Simulation summary

| Formula | Space group | System | Theory | Remark | Valence band maximum below the vacuum level [eV] | experiment |
|---|---|---|---|---|---|---|
| In(SeO3)(OH) | P-1 | (0 1 1)-oriented surface, terminated by SeO (out of SeO2) over O, O (out of SeO2) and InO, from the bulk band edges | r2SCAN meta-GGA | - | 7.2 | - |
| rucklidgeite (PbBi2Te4) | - | (0001)-oriented surface, terminated by Te over Bi, from the bulk band edges | r2SCAN+rVV10 | - | 5.1 | - |
| cubic holmium(III) oxide | - | (1 1 0)-oriented surface, terminated by Ho over Ho3O6, from the bulk band edges | HSE06 hybrid DFT | 4f levels left out | 5.8 | - |
| SrCo(CO3)2 | P-1 | (1 0 -2)-oriented surface, terminated by O over O and SrCoC2O2, from the bulk band edges | HSE06 hybrid DFT | - | 6.5 | - |
| Cs2RbFe(CN)6 | P2_1/c | (1 0 -1)-oriented surface, terminated by N over C, N and N, from the bulk band edges | r2SCAN meta-GGA | - | 6.8 | - |
| sodium magnesium fluoride | Pnma | (0 1 0)-oriented surface, terminated by NaF over F, from the bulk band edges | HSE06 hybrid DFT | - | 9.2 | - |
| Cu4CdZnSn2S8 | P-42m | (001) surface, ending in half a plane of Cu over 2 S and CdSn, from the bulk band edges | HSE06 hybrid DFT | - | 5.5 | - |
| CaMg3(CO3)4 | R32 | (11-23) surface, ending in half a plane of O over half a plane of C, Ca, half a plane of O, O, O, half a plane of Mg, C, 2 O, 2 O (out of 3 O) and Mg, from the bulk band edges | r2SCAN meta-GGA | - | 7.0 | - |
| Pb2UTeO8 | P2_1/c | (0 1 0)-oriented surface, terminated by O over Pb, from the bulk band edges | HSE06 hybrid DFT | - | 6.7 | - |
| CsSmS2 | R-3m | (10-14) surface, ending in S over CsSm, from the bulk band edges | HSE06 hybrid DFT | 4f levels left out | 5.0 | - |
| Mn3Fe4V6O24 | P-1 | (0 1 0)-oriented surface, terminated by O (out of FeO3) over FeO2 (out of FeO3) and V, from the bulk band edges | r2SCAN+U | - | 6.5 | - |
| Ti2Pd2InBi | I-42d | (1 0 1)-oriented surface, terminated by a half-occupied layer of Pd over TiBi, Pd and TiIn, from the bulk band edges | r2SCAN meta-GGA | - | 4.2 | - |
| ordered CuGaSe0.5S1.5 | C2 | (0 0 1)-oriented surface, terminated by Cu over Se, from the bulk band edges | r2SCAN meta-GGA | - | 5.1 | - |
| Mg2NiTa2O8 | C2/c | (0 0 1)-oriented surface, terminated by O over 2 O, from the bulk band edges | HSE06 hybrid DFT | - | 7.9 | - |
| ammonium heptafluoroprotactinate | P2_1/c | (1 0 0)-oriented surface, terminated by a half-occupied layer of H2F2 over H, from the bulk band edges | r2SCAN+rVV10 | - | 8.4 | - |
| cobalt tantalate | P4_2/mnm | (1 0 0)-oriented surface, terminated by 3 O over CoTa2, from the bulk band edges | r2SCAN+U | - | 8.1 | - |
| ordered In0.125Ga0.875As | F-43m | (1 0 0)-oriented surface, terminated by a half-occupied layer of Ga over 4 As, from the bulk band edges | HSE06 hybrid DFT | - | 5.0 | - |
| Mg3NF3 | Pm-3m | (2 1 0)-oriented surface, terminated by Mg2NF over MgF2, from the bulk band edges | HSE06 hybrid DFT | - | 5.8 | - |
| germanium diselenide | Fdd2 | (0 1 0)-oriented surface, terminated by a half-occupied layer of Se over Se and Ge, from the bulk band edges | HSE06 hybrid DFT | - | 6.4 | - |
| barium oxide | P6_3/mmc | (11-20)-oriented surface, terminated by BaO over BaO, from the bulk band edges | r2SCAN+rVV10 | - | 2.9 | BaO (Fm-3m): ionisation energy 5 eV (photoemission threshold) |
| GeAsSe | C2/m | (1 0 0)-oriented surface, terminated by Se over As, from the bulk band edges | r2SCAN+rVV10 | - | 5.0 | - |
| BaCu2SnS4 | P3121 | (10-11) surface, ending in half a plane of Ba over S, from the bulk band edges | HSE06 hybrid DFT | - | 4.3 | - |
| scandium(III) sulfide | R-3 | (0001)-oriented surface, terminated by a half-occupied layer of Sc over 3 S, from the bulk band edges | r2SCAN meta-GGA | - | 4.5 | - |
| CaFe3Ti4O12 | Im-3 | (2 1 1)-oriented surface, terminated by O over O and O, from the bulk band edges | r2SCAN+U | - | 6.1 | - |